Simulation summary

Compound	Symmetry	System	Theory	Remark	low-frequency dielectric constant	lab value
CsNaGe2F6	Pm	-	GGA-PBEsol	-	4.6	-
NaCaLuH6	P-6	under biaxial strain of -1% in the (0001) plane	GGA-PBEsol	-	11.2	-
TiSn2C3	P63mc	-	GGA-PBEsol	-	17.9	-
TaIrGe	F-43m	-	GGA-PBEsol	-	25.8	-
cubic YOH	F-43m	-	GGA-PBEsol	-	15.4	-
In3GaAl3P7	R3m	-	GGA-PBEsol	doubtful	12.2	-
K3AuC4N4	R3c	-	GGA-PBEsol	-	6.2	-
CuPbAsO4	P-1	+1.5% biaxial strain in (001), no Poisson relaxation	r²SCAN	-	13.6	-
Sr3Al2As4	C2/c	under biaxial strain of +1.5% in the (100) plane	r²SCAN	-	16.2	-
SrThCl6	R-3	+0.75% shear strain between [11-20] and [0001]	r²SCAN+D4	-	7.3	-
BeMg3STe3	R3m	-	GGA-PBEsol	-	8.5	-
ordered In0.25Al0.75As	Pmm2	lattice fixed to that of InAl3P4	r²SCAN	-	10.3	-
BaPb3O4	I4mm	-	r²SCAN	-	16.2	-
LaYO3	R-3	-	r²SCAN	-	18.6	LaYO3 (Pnma): static permittivity 29 (film, La2O3 and Y2O3 combined 1:1)
YAuO2	R-3m	-	GGA-PBEsol	-	11.9	-
RbBa2TaO5	Immm	lattice fixed to that of RbSr2TaO5	r²SCAN	-	25.5	-
LiMgSb	P63mc	-	GGA-PBEsol	-	18.4	-
Cs4Pt2S2TeSe	Cm	2 GPa	GGA-PBEsol	doubtful	9.9	-
K3ClBr2	P-3m1	1.5 GPa	r²SCAN	-	4.3	-
MgZn4SeTe4	Imm2	-	GGA-PBEsol	doubtful	10.7	-
scheelite SrWO4	-	-	GGA-PBEsol	-	9.4	static permittivity 7.9 (ceramic, microwave frequency)
BaZrSi2O7	C2	-	r²SCAN	-	13.3	-
AgIn2AsS2	I-4m2	-	SOGGA11	doubtful	12.0	-
LiAg2BiCl6	R3	-	GGA-PBEsol	-	15.6	-